At the r2SCAN+rVV10 level, orthorhombic RaAl<sub>2</sub>Po<sub>2</sub>Te<sub>2</sub> (Cccm) shows an energy of formation of -0.90 eV per atom.

According to r2SCAN meta-GGA, hexagonal TaCo<sub>3</sub> (P6<sub>3</sub>/mmc) has a bulk modulus of 253 GPa.

At the r2SCAN meta-GGA level, monoclinic Cu<sub>2</sub>Mn<sub>3</sub>O<sub>8</sub> (C2/m) shows a largest atomic moment of 2.47 μB and a lead of parallel spins over the best other order of -11 meV per magnetic atom.

At the DFT (PBE) level, Sm3B2N4 (Immm) shows a density of 7.54 g/cm³, an energy above competing phases of 0 meV/atom and a states at Fermi level of 0.12 per eV per atom.